Computed values

- non-crystalline Al2O3 with an areal fluorine density of 7.2 atoms nm⁻², reaction F* + HfCl4 → Cl* + HfFCl3, 1.11 nm² slab cell, gas phase at 10 Pa: transition-state theory on r²SCAN+rVV10 (remark: not checked against measurements; one patch of a glass that a learned potential made; other bonds change too; the slab has a lower form; with estimated vibrations) Arrhenius activation energy for desorption of the gaseous product at 250 °C 1.52 eV, log10 of the pre-exponential factor for product desorption in s⁻¹ at 250 °C 18.4, log10 of the desorption rate constant of the gaseous product in s⁻¹ at 250 °C 3.7
- amorphous HfO2 with 6.7 OH per nm², reaction O-H* + HfI4 → O-HfI3* + HI at a full inhibitor layer of acetylacetone (enol) (bound by Hacac + OH* → C5H7O2* + H2O; 3.3 per nm²), 1.19 nm² cell, gas at 10 Pa: transition-state theory on r²SCAN+rVV10 (remark: not checked against measurements; a surface atom is drawn up, over an unknown barrier; one patch of a glass that a learned potential made; with estimated vibrations) Arrhenius activation energy for desorption of the gaseous product at 250 °C 0.38 eV, log10 of the pre-exponential factor for product desorption in s⁻¹ at 250 °C 15.5, log10 of the desorption rate constant of the gaseous product in s⁻¹ at 250 °C 11.8